Computed values

formula & symmetry & system & theory & remark & result \\
\hline
Ga2AgLa2 & P4/mbm, tetragonal & (100)-oriented surface, 10.6 Å film & r2SCAN & - & work function 2.99 eV \\
Ti5Cu2Ni & I4/mmm & - & mBEEF & - & computed band gap 0.00 eV \\
Sn2Si5 & C2/m, monoclinic & P atom occupying a Si lattice site (P_Si) (site 2 of 5), 1 in 30 & r2SCAN+rVV10 & doubtful & net spin moment of the cell 0.250 μB; largest spin moment on one atom 0.025 μB \\
BaRu4Sb12 & Im-3 & Co substituting for Ru, 1 in 8 & PET-OMat-S (machine-learned potential) & - & substitution energy 0.00 eV \\